{"formula": "Zn8Se7S", "sg": "F-43m", "case": "interstitial H, in the growth that favours it most", "xc": "r²SCAN with HSE06 band edges", "formation energy ΔEf with the Fermi level at the center of the bandgap [eV]": 1.82}